Q: What does PET-OMat-S (machine-learned potential) give for a P-for-C substitution (P$_{\mathrm{C}}$) in Ru$_2$La$_2$CGe$_2$ in C2/m (1 in 4)?
A: The substitution energy is -1.12 eV.